- Al1 Pd2 Sn3 [Pn-3m]: MS2 (remark: doubtful: it includes the strain energy of another functional's geometry) ΔE_mix vs. Fm-3m PdAl2 and Fm-3m PdSn2 19.70 meV per atom
- Hg1 S2 Sn1 [P3m1]: GW (G₀W₀@HSE06) calculated direct gap Eg,dir 1.983 eV
- K2 Li2 Se4 Zr1 [C2/m]: HSE12 (remark: doubtful) effective mass of electrons 0.50 mₑ
- Mg1 S2 Se1 Zn2 [I-4m2], [110], [001] shear strain component = +0.75%: r²SCAN average nearest-neighbor distance 2.386 Å, shortest Zn nearest-neighbour distance 2.361 Å, longest Zn–X distance (X = first-shell neighbor) 2.439 Å
- Bi1 O3 Sc1 [Cc], biaxial ε∥ = +3%, (001) plane: GAM calculated VBM–CBM gap 2.80 eV
- cotunnite HfO2 [Pnma]: MS-B86bl calculated VBM–CBM gap 3.69 eV; vs measured: HfO2 (phase not stated): band gap 5.6 eV
- WRu3Co2 [P-6m2]: HSE electronic DOS in a window of about ±0.2 eV centered on the Fermi energy 0.593 states/eV per atom, spin polarisation near the Fermi level -21.90 %, largest atomic spin magnetic moment 2.382 μ_B
- Au2 Pt3 Rh3 Zn4 [I4/mmm], under uniaxial strain of -1.6% in the [001] direction: SevenNet-0 (machine-learned potential) V/N 15.1 A^3/atom
- Al1 In2 N4 Sc1 [R-3m], biaxial ε∥ = +3.6%, (0001) plane: GGA-PBEsol calculated VBM–CBM gap 1.34 eV
- Cu3 Ni2 P6 Pd1 [R-3]: HSE ΔEf -0.15 eV per atom
- Al2 Ga1 N4 Sc1 [P3m1], under uniaxial strain of +0.5% in the [0001] direction: r²SCAN+D3(BJ)-ATM calculated direct gap Eg,dir 3.534 eV
- Bi1 Ga4 N1 P2 [Pmm2]: PET-OMat-S (machine-learned potential) V/N 20.9 A^3/atom
- Au1 Li2 Na1 O1 [P4/mmm]: MACE-MPA-0 (machine-learned potential) ΔEf -1.07 eV per atom
- Co1 Ge2 [Fm-3m]: GGA-PBEsol electron-phonon resistivity at 300 K 17.5 micro-ohm cm; vs measured: Co1 Ge2 (phase not stated): resistivity 35 μΩ cm
- Cu4 Hf1 Pd1 [F-43m]: GGA-PBEsol Poisson's ratio (Voigt–Reuss–Hill average) 0.325, speed of sound (longitudinal, polycrystalline) 4.915 km/s, aggregate shear-wave velocity VS 2.502 km/s, Debye temperature from elastic constants 354.1 K
- Mo1 Si2 Zr1 [Pmc21]: r²SCAN+rVV10 electronic DOS in a window of about ±0.4 eV centered on the Fermi energy 0.605 states/eV per atom
- RbAgAsCl6 [C2]: r²SCAN (remark: doubtful: the average over energy may be far from the value at the Fermi level itself, and can even change the other way) electronic DOS in a window of about ±0.2 eV centered on the Fermi energy 0.578 states/eV per atom
- L12-ordered Pt3Ni: r²SCAN V/N 14.3 A^3/atom
- PbCd3S4 [Cm], +2% biaxial strain in the (100) plane: GGA-PBEsol V/N 25.8 A^3/atom
- delafossite ScCuO2 [R-3m]: r²SCAN+D3(BJ)-ATM (remark: without LO-TO splitting) highest phonon wavenumber at q = 0 (without LO–TO splitting) 707 cm-1
- ScIn3N4 [P-43m]: HISS lowest ω_opt(Γ) (< 0 if imaginary) 131.8 cm-1
- Mo3 Nb1 [Immm]: HSE (remark: without LO-TO splitting) highest phonon wavenumber at q = 0 (without LO–TO splitting) 276 cm-1
- Ag1 Mg4 Rb3 Sb4 [I4mm]: HISS calculated VBM–CBM gap 0.62 eV
- Cd1 Mg2 S2 Se1 [Cmc21]: PET-OMAD-S (machine-learned potential) lowest ω_opt(Γ) (< 0 if imaginary) 46.74 cm-1, directionally averaged lattice thermal conductivity κL at room temperature 5.044 W/(m·K), lattice thermal conductivity (κxx + κyy + κzz)/3 at room temperature with one isotope per element 5.170 W/(m·K)